We ran PET-OMat-S (machine-learned potential) on YInGaSb$_{3}$ (C2/m) and found that its energy of formation is -0.22 eV/atom. When RePtSb (F-43m) is calculated with DFT (LDA) (remark: doubtful), the energy of formation is 0.92 eV/atom. We ran PBE+D3(BJ) on VW$_{2}$MoSe$_{8}$ (P3m1) and found that its energy of formation is -0.62 eV/atom. We ran DFT-PBEsol on CuAgTa$_{2}$O$_{6}$ (R32) and found that its energy of formation is -2.05 eV/atom. We ran DFT-PBE on NbMo3C2N2 (P3m1) and found that its energy of formation is -0.38 eV/atom. We ran DFT-PBE on CoAuCu (P3m1) and found that its energy of formation is 0.23 eV/atom. When PbBi$_{2}$Te$_{4}$ (I-4m2) is calculated with DFT (r2SCAN) (remark: doubtful: it includes the strain energy of another functional's geometry), the energy of formation is -0.21 eV/atom. As measured, PbBi2Te4 (R-3m) has a formation enthalpy of -168.5 kJ/mol (298 K). When KLaTi2O6 (I-42m) is calculated with MACE-MPA-0+D3(BJ) (machine-learned potential), the energy of formation is -3.25 eV/atom. When Zr$_{3}$Hf (Pm-3m) is calculated with DFT-PBE, the energy of formation is 0.04 eV/atom. We ran MACE-MPA-0 (machine-learned potential) on CsRbAgAsCl6 (F-43m) and found that its energy of formation is -1.31 eV/atom. When TiMoS$_{5}$ (Pmn2$_{1}$) is calculated with DFT-PBEsol, the energy of formation is -0.51 eV/atom. We ran DFT-PBEsol on an ultrathin sheet of GaSbSe$_{3}$ and found that its energy of formation is -0.30 eV/atom.